DFT results

When rhombohedral CdIn4P4Se in R3m is calculated with vdW-DF, the formation enthalpy is -0.32 eV/atom.
When orthorhombic hafnium molybdenum niobium nitride (HfMo2NbN4) in Pmm2 is calculated with LDA, the formation enthalpy is -1.28 eV/atom.